Within harmonic transition-state theory on RPBE//rev-vdW-DF2, the reaction Mo(C6H6)(CO)3* → Mo(C6H6)(CO)2* + CO* on Mo(110) precovered with 11.4 O per nm² (1.75 nm² cell) (remark: the layer rearranges into a higher form than its reference, and a lower one may exist; the layer has a lower arrangement that the search missed; the reactant is unbound in this method, so this means little) is found to have a decadic logarithm of the forward rate coefficient in s⁻¹ at 200 °C of 8.2, a decadic logarithm of the forward rate coefficient in s⁻¹ at 300 °C of 9.0 and a decadic logarithm of the forward rate coefficient in s⁻¹ at 400 °C of 9.5.

the reaction CH$_{2}$CHCHCH* + O* → CHCHCHCH* + OH* on the Ru(0001) surface was studied in harmonic transition-state theory on r²SCAN+rVV10//rev-vdW-DF2 (remark: the same calculation in rev-vdW-DF2 missed its lab check on barriers), where its log10 of the forward rate constant in s⁻¹ at 200 °C, per site at unit coverages equals -3.3, its log10 of the forward rate constant in s⁻¹ at 300 °C, per site at unit coverages equals -0.5, its log10 of the forward rate constant in s⁻¹ at 400 °C, per site at unit coverages equals 1.5 and its common logarithm of the rate constant of the back reaction in s⁻¹ per site, at 300 °C and unit coverages equals 1.4.

Within harmonic transition-state theory on rev-vdW-DF2, the reaction O2* → 2 O* on Ir(111) precovered with 1.9 acac per nm² (1.61 nm² cell, acac: acetylacetonate) (remark: this method missed its lab check on clean surfaces' barriers; an adsorbed state may be short-lived; the barrier may be too high, as the path starts above the reactants' lowest state) is found to have a decadic logarithm of the forward rate coefficient in s⁻¹ at 200 °C of 9.8, a decadic logarithm of the forward rate coefficient in s⁻¹ at 300 °C of 10.4 and a decadic logarithm of the forward rate coefficient in s⁻¹ at 400 °C of 10.8.

the dissociation of adsorbed CHOH into adsorbed COH and adsorbed H on the Ru/Si-terminated (110) surface of CsCl-type RuSi was studied in harmonic transition-state theory on rev-vdW-DF2 (remark: this method missed its lab check on barriers), where its decadic logarithm of the forward rate coefficient in s⁻¹ at 200 °C equals 7.0, its decadic logarithm of the forward rate coefficient in s⁻¹ at 300 °C equals 7.9, its decadic logarithm of the forward rate coefficient in s⁻¹ at 400 °C equals 8.7 and its common logarithm of the rate constant of the back reaction in s⁻¹ per site, at 300 °C and unit coverages equals 8.1.

Within harmonic transition-state theory on RPBE//rev-vdW-DF2, the surface reaction CH$_{2}$C(O)CHNCHO_ads → OCHNCHCO_ads + CH$_{2}$_ads over Cu(111) is found to have a decadic logarithm of the forward rate coefficient in s⁻¹ at 200 °C of -0.5, a decadic logarithm of the forward rate coefficient in s⁻¹ at 300 °C of 1.9, a decadic logarithm of the forward rate coefficient in s⁻¹ at 400 °C of 3.7 and a common logarithm of the rate constant of the back reaction in s⁻¹ per site, at 300 °C and unit coverages of 11.2.

the reaction NH3* → NH2* + H* on Rh(111) was studied in harmonic transition-state theory on RPBE//rev-vdW-DF2, where its decadic logarithm of the forward rate coefficient in s⁻¹ at 200 °C equals -2.3, its decadic logarithm of the forward rate coefficient in s⁻¹ at 300 °C equals 0.2, its decadic logarithm of the forward rate coefficient in s⁻¹ at 400 °C equals 2.0, its common logarithm of the rate constant of the back reaction in s⁻¹ per site, at 300 °C and unit coverages equals 2.7 and its log10 of the reactive sticking coefficient at 300 °C equals -10.7.

splitting of chemisorbed CH$_{3}$NH into adsorbed CH$_{2}$NH and a hydrogen adatom on Si-terminated CoSi$_{2}$(111) was studied in harmonic transition-state theory on rev-vdW-DF2 (remark: this method missed its lab check on barriers), where its decadic logarithm of the forward rate coefficient in s⁻¹ at 200 °C equals -0.2, its decadic logarithm of the forward rate coefficient in s⁻¹ at 300 °C equals 2.1, its decadic logarithm of the forward rate coefficient in s⁻¹ at 400 °C equals 3.8 and its common logarithm of the rate constant of the back reaction in s⁻¹ per site, at 300 °C and unit coverages equals 5.3.

the reaction cyclo[CH(SiCl)CHCHCHCH]* → (Cp)* + SiCl* on Si-terminated hexagonal MoSi2(10-11) was studied in harmonic transition-state theory on rev-vdW-DF2 (remark: this method missed its lab check on barriers), where its decadic logarithm of the forward rate coefficient in s⁻¹ at 200 °C equals 3.6, its decadic logarithm of the forward rate coefficient in s⁻¹ at 300 °C equals 5.4, its decadic logarithm of the forward rate coefficient in s⁻¹ at 400 °C equals 6.6 and its common logarithm of the rate constant of the back reaction in s⁻¹ per site, at 300 °C and unit coverages equals 6.8.